transition-state theory on RPBE//r2SCAN+rVV10 predicts that the reaction NH3(g) → NH2* + H* (dissociative adsorption; NH2 goes to the Ga atom and H to the N atom) at two bonded surface atoms (bare Ga and bare N) on clean GaN(10-10), with one Mg atom in the nearest like top site that isn't bonded to the site (1.32 nm² cell) (remark: r2SCAN+rVV10 missed its lab check on barriers; the adsorbed state is at another site) has a common logarithm of the rate constant in s⁻¹ for the adsorbed reactant to cross the barrier at 700 °C of 9.3, a common logarithm of the rate constant in s⁻¹ for the adsorbed reactant to cross the barrier at 900 °C of 10.0 and a common logarithm of the rate constant in s⁻¹ for the adsorbed reactant to cross the barrier at 1100 °C of 10.5.
r2SCAN+rVV10 on rev-vdW-DF2 geometries gives an ordered monolayer of the alkyne C8H6 (R-C≡CH → RCC* + ½ H2, R = phenyl) on bare (110) surface of NiAl (packing density 4.33 molecules/nm², 2 per supercell) (remark: this kind of calculation missed its lab check; such changes were mostly too negative) a ΔWF upon coating of -1.74 eV.